| crystal | symmetry | case | functional | theoretical minimum direct energy gap [eV] |
|---|---|---|---|---|
| AsSe2 | C2 | nanosheet, 1 layer | HSE06+D3 | 2.834 |
| elpasolite-type Cs2NaAlF6(110) | - | 12.1 Å film | BEEF-vdW | 4.780 |
| CdInSbSe | - | (11-20) film, about 9 Å thick (on the ordered crystal's own axes), with As for the outermost Sb | HISS+SOC | 1.902 |
| InGa3N2As2(11-20) | R3m | 5.4 Å film | hybrid DFT (HSE06) | 1.367 |